DFT results

NbRh2Al3 (P4/mmm, no. 123) (under biaxial strain of -1% in the (001) plane) was studied in DFT-PBEsol (remark: without LO-TO splitting), where its highest optical phonon frequency at Γ equals 400 cm⁻¹.
Fe2BC (Amm2, no. 38) was studied in DFT-HSE06, where its cell volume per atom equals 8.8 Å^3/atom.
Within MACE-MPA-0 (machine-learned potential), AgHg2BSe4 (I-4) (-0.8% biaxial strain in the (001) plane) is found to have an E_strained − E_unstrained of 0.428 meV atom⁻¹ and an average in-plane stress (tensile positive) of -0.346 GPa.
Within TASK, Cd2Pb2P3Sb (C2) is found to have a density of states N(E) averaged over approximately EF ± 0.2 eV of 0.016 states/eV per atom.